Calculated properties

When 1T-SnSe<sub>2</sub> in P-3m1 ([1-100]–[11-20] shear strain: +1.5%) is calculated with PBE+D3(BJ), the average distance from each atom to its closest neighbor is 2.722 Å, the smallest first-neighbour distance of selenium is 2.722 Å and the largest Se–ligand distance in the first coordination shell is 2.741 Å.
We ran DFT (r2SCAN) on GeSi<sub>9</sub>C<sub>4</sub> in Cm ((100)-plane biaxial strain: +1.5%, cell clamped out of plane) and found that its average distance from each atom to its closest neighbor is 1.978 Å, its smallest first-neighbour distance of carbon is 1.911 Å and its largest C–ligand distance in the first coordination shell is 2.080 Å.
We ran DFT (PBE) on a sheet of Zr3Se5S and found that its average distance from each atom to its closest neighbor is 2.640 Å, its vertical distance between the top and bottom atoms is 3.187 Å, its a is 6.535 Å and its ⟨d<sub>NN</sub>⟩ (Zr site, 6-fold coordination) is 2.680 Å.
We ran DFT (PBE) on a sheet of HfTiS<sub>4</sub> (both in-plane lattice constants changed by +3%) and found that its average distance from each atom to its closest neighbor is 2.493 Å, its vertical distance between the top and bottom atoms is 2.808 Å, its smallest first-neighbour distance of hafnium is 2.560 Å and its largest Hf–ligand distance in the first coordination shell is 2.565 Å.